## interstitial H at the coincidence interface of Al-terminated θ-CuAl2(001) with Ti(0001), most stable site, 1 solute atom per 1.08 nm² of interface area, commensurate at 3:15 surface cells, rotation 15°, ε(Ti) = 0.1% and -3.6%
r2SCAN results
remark: an idealized interface, with no sites tried inside the Ti; the partner has distorted; the host has moments that may be an artifact; the interface was relaxed in a higher electronic state
shortest H-Ti distance from the solute: 1.86 Å
H solute Voronoi volume: 10.2 Å³